Formula, Space group, System, Method, Remark, Result
HfO₂ (hafnium(IV) oxide), Pca2₁, "(v(O)–Si(Hf)) defect complex, minimum-energy configuration at every charge state", r2SCAN, the supercell may bias an open shell's anisotropy; not checked against measurements, "slope of the formation energy with tensile biaxial strain in the (001) plane (charge +1, Fermi level at the valence band top) 88 meV/%; slope of the formation energy with tensile strain under uniaxial stress along [100] (charge +1, Fermi level at the valence band top) -33 meV/%"
InGaZnO4, P2/m, "Zn on Ga's site next to interstitial H, with its cations ordered, in its lowest form at each charge", HSE06, the supercell may bias an open shell's anisotropy; not checked against measurements, "slope of the formation energy with tensile biaxial strain in the (001) plane (charge +1, Fermi level at the valence band top) 32 meV/%; slope of the formation energy with tensile strain under uniaxial stress along [100] (charge +1, Fermi level at the valence band top) 7 meV/%"
monoclinic ZrO2, P21/c, "Cl on O's site next to a vacancy of O, in its lowest form at each charge", r2SCAN, the supercell may bias an open shell's anisotropy; not checked against measurements, "slope of the formation energy with tensile biaxial strain in the (001) plane (charge +2, Fermi level at the valence band top) -147 meV/%; slope of the formation energy with tensile strain under uniaxial stress along [100] (charge +2, Fermi level at the valence band top) 38 meV/%"
theta-aluminum(III) oxide, -, "(Hᵢ–v(Al)) defect complex, minimum-energy configuration at every charge state", DD-r2SCAN, the supercell may bias an open shell's anisotropy; not checked against measurements, "slope of the formation energy with tensile biaxial strain in the (001) plane (charge -1, Fermi level at the valence band top) 191 meV/%; slope of the formation energy with tensile strain under uniaxial stress along [100] (charge -1, Fermi level at the valence band top) 17 meV/%"
α-quartz SiO2, P3221, "Ag on Si's site, in its lowest form at each charge", DD-r2SCAN, the supercell may bias an open shell's anisotropy; not checked against measurements, "slope of the formation energy with tensile biaxial strain in the (001) plane (charge -2, Fermi level at the valence band top) -124 meV/%; slope of the formation energy with tensile strain under uniaxial stress along [100] (charge -2, Fermi level at the valence band top, minimum over orientations) -68 meV/%; slope of the formation energy with tensile strain under uniaxial stress along [100] (charge -2, Fermi level at the valence band top, maximum over orientations) -24 meV/%"